Calculated properties

compound & space group & functional & remark & formation energy [eV per atom] \\
\hline
As2 Mg1 Sn2 & R-3m & DFT (r2SCAN) & - & -0.3 \\
Ge2 S2 Se1 Te1 & Pm & HSE06+D3(BJ) & doubtful: it includes the strain energy of another functional's geometry & -0.1 \\
Al1 Ga2 In1 Mn2 & Cm & hybrid DFT (HSE06) & doubtful: it includes the strain energy of another functional's geometry & 0.2 \\
ordered Mg0.125Hg0.875O & Cm & SevenNet-l3i5 (machine-learned potential) & - & -0.5 \\